C$_{5}$H$_{2}$Cl$_{2}$N$_{4}$ in P2$_{1}$2$_{1}$2$_{1}$, orthorhombic / r2SCAN+rVV10 / mean Bader atomic volume of carbon: 7.4 Å³ / mean Bader atomic volume of hydrogen: 4.0 Å³ / mean Bader atomic volume of nitrogen: 15.5 Å³ / mean Bader atomic volume of chlorine: 29.9 Å³
BiAuO2 in C2/m / r2SCAN shifted to the HSE06 gap / static refractive index n(0): 2.45 / high-frequency dielectric constant ε$_{∞}$: 5.99 / index of refraction n for 589 nm light: 2.61 / long-wavelength birefringence: 0.133 / birefringence at 589 nm: 0.183 / E$_{onset}$ (direct absorption, α = 1/μm): 2.71 eV
C12H13N3 in P-1 / r2SCAN+rVV10 shifted to the HSE06 gap / calculated absorption threshold measured from the band-gap energy: 0.27 eV / E$_{onset}$ (direct absorption, α = 10/μm): 3.51 eV / direct optical absorption coefficient α at λ = 589 nm: 0.00 per μm / ideal PCE at 0.5 μm absorber thickness (direct transitions only): 1.5 %
AgRuF$_{6}$ in F$\bar{4}$3m, cubic / r²SCAN / V$_{zz}$ at the F nucleus: 12.3 ×10²¹ V/m² / asymmetry parameter η of the F EFG tensor: 0.36
Li$_{2}$PbNiO$_{4}$ in Imma, orthorhombic / r2SCAN+U / hole mass along the a-axis: 0.70 m_e / effective mass of holes in the b direction: 48 m_e
Zr3NiBi in P21/m / r²SCAN / calculated band gap E$_{g}$: 0.00 eV
K$_{2}$Sc$_{2}$PuS$_{6}$ in C2/m, monoclinic / r2SCAN+rVV10 / effective mass of holes in the b direction: 0.77 m_e / hole mass along the a-axis: 1.1 m_e / hole effective mass perpendicular to the ab plane: 19 m_e
HfP2Se6 in R3 / r2SCAN+rVV10 / K$_{0}$: 19 GPa
PdZr$_{2}$Se$_{6}$ in C2/m, monoclinic / r2SCAN+rVV10 / imaginary part of the interband dielectric function at 0.5 eV: 8.5 / imaginary part of the interband dielectric function at 0.75 eV: 7.7 / imaginary part of the interband dielectric function at 1 eV: 9.6 / imaginary part of the interband dielectric function at 1.25 eV: 9.6 / imaginary part of the interband dielectric function at 1.5 eV: 8.2 / imaginary part of the interband dielectric function at 2 eV: 8.7
HfNbSi in I4/mmm, tetragonal / r²SCAN / real part of the dielectric function at 633 nm: 3.7 / imaginary part of the dielectric function at 633 nm: 24
Cu$_{6}$Zn$_{3}$Sn$_{3}$Se$_{4}$S$_{8}$ in Cm, monoclinic / r²SCAN / effective mass of holes in the b direction: 0.33 m_e / hole effective mass m$_{h}$* at 4° from the (001) normal: 1.1 m_e / hole eff. mass (4° from a): 1.6 m_e
ordered K$_{0.5}$Li$_{0.5}$NH$_{2}$SO$_{3}$ in P2$_{1}$, monoclinic / r²SCAN / occupation n_3p per S atom: 1.3 / occupied S 3p band centre relative to the VBM: -6.22 eV / occupation n_2p per O atom: 4.9 / occupied O 2p band centre relative to the VBM: -2.65 eV
Na$_{2}$BaNpF$_{8}$ in I$\bar{4}$m2, tetragonal / r²SCAN / formation energy: -3.72 eV atom⁻¹
AgIn$_{5}$Te$_{4}$Se$_{4}$ in P$\bar{4}$2m, tetragonal / HSE06 / calculated band gap E$_{g}$: 0.72 eV
Ba3CaPb2O6 in P-3m1 / r²SCAN / energy above the convex hull: 18 meV atom⁻¹ / cohesive energy: 4.95 eV atom⁻¹ / ρ$_{calc}$: 6.81 g/cm³ / formation energy with SOC: -2.351 eV atom⁻¹
Ag2CeK2Se4 in C2/m, monoclinic / r2SCAN+rVV10 / elastic stiffness C44: 12.5 GPa / elastic stiffness C55: 17.6 GPa / elastic stiffness C66: 20.9 GPa / elastic stiffness C15: 0.5 GPa / elastic stiffness C25: -0.8 GPa / elastic stiffness C35: -0.6 GPa
Ba9La2S12 in C2/m / r2SCAN+rVV10 / occupation n_5p per Ba atom: 6.0 / occupied Ba 5p band centre relative to the VBM: -11.52 eV / occupation n_5d per La atom: 1.7 / occupation n_4f per La atom: 0.2 / occupied La 4f band centre relative to the VBM: -0.55 eV / occupation n_3p per S atom: 5.3
Sr2RhCu3As4 in P-4m2 / r²SCAN / L* value: 72 / a*: 7 / b* coordinate in CIELAB colour space: 11 / CIELAB chroma C*: 13
CdMnCr$_{4}$Se$_{8}$ in F$\bar{4}$3m, cubic / r2SCAN shifted to the HSE06 gap / static refractive index n(0): 2.97 / high-frequency dielectric constant ε$_{∞}$: 8.81 / index of refraction n for 589 nm light: 3.78 / E$_{onset}$ (direct absorption, α = 1/μm): 2.00 eV / calculated absorption threshold measured from the band-gap energy: 0.84 eV / E$_{onset}$ (direct absorption, α = 10/μm): 2.19 eV
FeNiP in P-62m / r²SCAN / ρλ figure of merit along the worst transport axis: 24.7 ×10⁻¹⁶ Ω m²
Rb2IrNb3O12 in R-3m / r²SCAN / bare plasma frequency ω$_{pl}$: 0.79 eV / square root of the mean-square Fermi velocity: 1.12 ×10⁵ m/s / ρ$_{0λ}$ product: 90.0 ×10⁻¹⁶ Ω m² / minimum plasma frequency: 0.63 eV / largest principal plasma frequency: 1.05 eV / figure of merit ρλ along the optimal transport axis: 52.2 ×10⁻¹⁶ Ω m²
SrCa$_{2}$Cu$_{2}$Si$_{2}$ in R$\bar{3}$m, rhombohedral / r²SCAN / Sr 4d PDOS at E$_{F}$ (states/eV/Sr atom): 0.24 / Ca 3d PDOS at E$_{F}$ (states/eV/Ca atom): 0.38 / Cu 3d PDOS at E$_{F}$ (states/eV/Cu atom): 0.11 / Si 3p PDOS at E$_{F}$ (states/eV/Si atom): 0.36
VO(SO$_{4}$)·6H$_{2}$O in P$\bar{1}$, triclinic / r2SCAN+U+rVV10 / volume: 8.6 A^3/atom
TiRhPdAu in Pmmm / r²SCAN (remark: metallic, and in good metals electrons carry most of the heat) / K/G: 2.13 / speed of longitudinal sound waves: 5.22 km s⁻¹ / v$_{t}$: 2.80 km s⁻¹ / mean sound velocity v$_{m}$: 3.13 km s⁻¹ / θ$_{D}$: 377 K / glass limit of κ$_{lat}$: 0.99 W/m·K